Crystal	Case	Theory	Remark	Base-10 logarithm of the forward reaction rate constant in s⁻¹ at 200 °C	Base-10 logarithm of the forward reaction rate constant in s⁻¹ at 300 °C	Base-10 logarithm of the forward reaction rate constant in s⁻¹ at 400 °C	log10 of the reactive sticking probability at 300 °C, assuming no blocking by the layer
the reaction SiCl4* → SiCl3* + Cl* on Si-terminated CoSi2(111) precovered with 0.7 iPr-dad per nm²	1.49 nm² cell, iPr-dad: 1,4-diisopropyl-1,4-diazabutadiene	harmonic transition-state theory on optB88-vdW//rev-vdW-DF2	the same calculation in rev-vdW-DF2 missed its lab check on clean surfaces' barriers; may be too fast, as any rise to the separated fragments isn't counted	2.5	4.3	5.5	-5.9